Computed values

Formula  System  Functional  Remark  Mean energy of the second-lowest majority-spin Ce f level in the conduction band (above the valence band edge) [eV]  Bottom of the second-lowest majority-spin Ce f level in the conduction band (above the valence band edge) [eV]  Top of the second-lowest majority-spin Ce f level in the conduction band (above the valence band edge) [eV]  Filling of the second-lowest majority-spin Ce f level in the conduction band [%]  Share on Ce of the second-lowest majority-spin Ce f level in the conduction band [%]
Zn2SnO4 (P4122) with Ce on 3.12% of the Zn sites (7.7×10²⁰ cm⁻³)  periodic array of neutral dopants, site beside 4 O, at the undoped r2SCAN lattice, no spin-orbit coupling  r2SCAN  not checked against measurements; the relaxation didn't fully converge  3.88  3.64  3.98  0.0  91
Ce-doped cubic SrTiO3 (Pm-3m) with 6.25% of the Sr sites substituted (1.0×10²¹ cm⁻³)  neutral dopants in a periodic supercell, undoped r2SCAN lattice parameters, without SOC  r2SCAN  not checked against measurements; forms that distort the whole host were lower  3.82  3.70  4.00  0.0  61